1. Y2C(10-14)/CaTiO3(001) interface: r2SCAN+rVV10 (remark: this method failed a lab check: work of separation) ideal work of separation 1.30 J/m2
2. TaIr3/AlGaAs2(001) interface: r2SCAN with HSE06 band edges (remark: this method failed its lab check) φ_Bn 0.93 eV, φ_Bp 0.81 eV